First-principles data

MACE-MPA-0 (machine-learned potential) predicts that WV3O8 in C2/m has a volume per atom of 11 Å³ per atom.
As measured, unstrained ZnTe (F-43m) has a band gap of 2.26 eV (298 K). DFT-LDA predicts that ZnTe in P6_422 (under biaxial strain of +1.5% in the (0001) plane) has a calculated min. direct gap of 0.286 eV.
MS2 predicts that a sheet of W2Mo2S5Se3 (+3.6% uniaxial strain in its plane, at right angles to a shortest lattice vector, other dimensions held) (remark: doubtful) has a valence band maximum below the vacuum level of 5.4 eV.
r2SCAN meta-GGA predicts that a 2D sheet of NbReS4 has a valence band maximum below the vacuum level of 5.9 eV.